According to r²SCAN, TaMn4Ru (F-43m) (+1% biaxial strain in the (111) plane) has a lowest optical phonon frequency at Γ (imaginary shown as negative) of 98.39 cm-1.
According to HSE, cubic LiAu$_2$Si (No. 225) has a formation energy from the elements of -0.25 eV/atom.
According to TPSSh, monoclinic NaH$_2$N (No. 11) has a calculated band gap of 3.07 eV.
At the LDA level, monoclinic Ag$_2$HgGaF$_6$ (No. 12) (remark: doubtful: it includes the strain energy of another functional's geometry) shows a formation energy from the elements of -1.74 eV/atom.